Calculated properties

optB88-vdW predicts that lanthanum oxybromide (space group P4/nmm, tetragonal) (remark: doubtful: it includes the strain energy of another functional's geometry) has a formation enthalpy of -3.43 eV per atom.

mBEEF predicts that La₄RuZn (space group Cmmm, orthorhombic) (remark: doubtful: it includes the strain energy of another functional's geometry) has a formation enthalpy of -0.15 eV per atom.